Calculated properties

compound  space group  case  theory  remark  result
Mg2Co3Ga  R-3m, rhombohedral  -  r²SCAN  -  electronic density of states near the Fermi level (within about 0.2 eV) 0.330 states/eV per atom; spin polarization P close to the Fermi level -22.13 %; G_Hill 67.98 GPa; Hill-averaged Young's modulus 170.8 GPa; elastic stiffness constant C11 225.2 GPa; elastic stiffness constant C12 77.42 GPa
Sc5Co4Cu  P4/mmm, tetragonal  -  SG4  -  electronic density of states near the Fermi level (within about 0.2 eV) 0.524 states/eV per atom
MgPt5Al4  P4/mmm, tetragonal  -  r2SCAN-L  -  electronic density of states near the Fermi level (within about 0.2 eV) 0.371 states/eV per atom
Ir5Pd  P4/mmm, tetragonal  -  LDA  -  electronic density of states near the Fermi level (within about 0.2 eV) 1.038 states/eV per atom
TaPt2Al5  I4/mmm, tetragonal  -  HSE06  -  electronic density of states near the Fermi level (within about 0.2 eV) 0.283 states/eV per atom
Hf6NiAs2  P-62m, hexagonal  -  r²SCAN  -  electronic density of states near the Fermi level (within about 0.2 eV) 0.553 states/eV per atom
MgTaPdAu  P4mm, tetragonal  -  PBEsol  -  electronic density of states near the Fermi level (within about 0.2 eV) 0.616 states/eV per atom; mean Fermi velocity ⟨vF⟩ 5.261 10⁵ m/s
NaFeP  P4/nmm, tetragonal  external pressure of 1.5 GPa  PBEsol  -  electronic density of states near the Fermi level (within about 0.2 eV) 0.406 states/eV per atom
NbMoW5  Cm, monoclinic  +3% equibiaxial strain in (001)  PBEsol  doubtful: it relaxed to a cell whose proportions differ from the given one's by over 8%  electronic density of states near the Fermi level (within about 0.2 eV) 0.425 states/eV per atom; strain energy per atom 41.22 meV atom⁻¹; average in-plane stress (tensile positive) 13.86 GPa
W3Si2  P4/mbm, tetragonal  -2% equibiaxial strain in (001)  r2SCAN-L  -  electronic density of states near the Fermi level (within about 0.2 eV) 0.515 states/eV per atom
CaAu4Bi4  I4/m  -  r²SCAN  -  electronic density of states near the Fermi level (within about 0.2 eV) 0.354 states/eV per atom
Na2TiFCl4  P4/mmm, tetragonal  -  PBEsol  -  electronic density of states near the Fermi level (within about 0.2 eV) 0.549 states/eV per atom; spin polarization P close to the Fermi level 100 %; maximum local spin moment 0.863 μ_B
TiPtNiGa  F-43m, cubic  -  HSE06  -  electronic density of states near the Fermi level (within about 0.2 eV) 0.535 states/eV per atom; mean Fermi velocity ⟨vF⟩ 4.498 10⁵ m/s
NiCuAl4  P3m1, trigonal  -2% equibiaxial strain in (10-10)  r²SCAN  -  electronic density of states near the Fermi level (within about 0.2 eV) 0.304 states/eV per atom; average in-plane stress (tensile positive) -4.777 GPa
Pt7Pd  Fm-3m, cubic  -  optB86b-vdW  -  electronic density of states near the Fermi level (within about 0.2 eV) 1.906 states/eV per atom
ZrTa3Pt2Ge4  Cm, monoclinic  uniaxially strained by +1% along [001]  PBEsol  -  electronic density of states near the Fermi level (within about 0.2 eV) 0.374 states/eV per atom; strain energy per atom 0.389 meV atom⁻¹; uniaxial stress σ (positive in tension) 0.912 GPa